DFT results

Q: What does DFT (r2SCAN) give for tetragonal CaRh2GaGe (calcium rhodium gallium germanide) in P4/nmm?
A: The (ρλ)_max (worst transport axis) is 21.7 ×10⁻¹⁶ Ω m².

Task: estimate the DFT (r2SCAN) result for orthorhombic NiRuRh intermetallic in Imm2.
Answer: (ρλ)_max (worst transport axis) 8.12 ×10⁻¹⁶ Ω m²

Task: estimate the DFT (r2SCAN) result for orthorhombic Sc5ZrRu6 intermetallic in Immm.
Answer: (ρλ)_max (worst transport axis) 10.2 ×10⁻¹⁶ Ω m²

Q: What does DFT (r2SCAN) give for orthorhombic Ti3Pt2Zn intermetallic in Pmma?
A: The (ρλ)_max (worst transport axis) is 40.3 ×10⁻¹⁶ Ω m².

Task: estimate the r2SCAN+rVV10 result for La2Ir2Te in P63/mmc.
Answer: (ρλ)_max (worst transport axis) 109 ×10⁻¹⁶ Ω m²

Task: estimate the r2SCAN+rVV10 result for orthorhombic Ca5Al2Bi6 intermetallic in Pbam.
Answer: (ρλ)_max (worst transport axis) 216 ×10⁻¹⁶ Ω m²

Task: estimate the r2SCAN+rVV10 result for orthorhombic Y2GaTe (yttrium gallium telluride) in Cmcm.
Answer: (ρλ)_max (worst transport axis) 35.6 ×10⁻¹⁶ Ω m² and spin polarization of the current 4 %

Q: What does DFT (r2SCAN) give for orthorhombic Nb2MoSb (niobium molybdenum antimonide) in Ama2?
A: The (ρλ)_max (worst transport axis) is 15.7 ×10⁻¹⁶ Ω m².

Q: What does DFT (r2SCAN) give for tetragonal V6Ga2C (vanadium gallium carbide) in I4/mmm?
A: The (ρλ)_max (worst transport axis) is 35.2 ×10⁻¹⁶ Ω m².

Q: What does DFT (r2SCAN) give for rhombohedral Sc4AgGaAl2 intermetallic in R-3m?
A: The (ρλ)_max (worst transport axis) is 18.8 ×10⁻¹⁶ Ω m².

Task: estimate the DFT (r2SCAN) result for monoclinic Ta6Mo2Rh intermetallic in C2/m.
Answer: (ρλ)_max (worst transport axis) 21.5 ×10⁻¹⁶ Ω m²

Q: What does DFT (r2SCAN) give for Ti2Rh9Zn in P4/mmm?
A: The (ρλ)_max (worst transport axis) is 10.6 ×10⁻¹⁶ Ω m².

Q: What does r2SCAN+rVV10 give for monoclinic SrCa2PuTe4 (strontium calcium plutonium telluride) in P2/m?
A: The (ρλ)_max (worst transport axis) is 112 ×10⁻¹⁶ Ω m² and the spin polarization of the current is 60 %.

Task: estimate the DFT (r2SCAN) result for orthorhombic La2Ni2Ga intermetallic in Immm.
Answer: (ρλ)_max (worst transport axis) 17.5 ×10⁻¹⁶ Ω m²

Task: estimate the DFT (r2SCAN) result for tetragonal ScMg2Ga3 intermetallic in P4/mmm.
Answer: (ρλ)_max (worst transport axis) 14.8 ×10⁻¹⁶ Ω m²

Q: What does DFT (r2SCAN) give for tetragonal MnCu4Au5 intermetallic in P4/mmm?
A: The (ρλ)_max (worst transport axis) is 9.72 ×10⁻¹⁶ Ω m² and the spin polarization of the current is 19 %.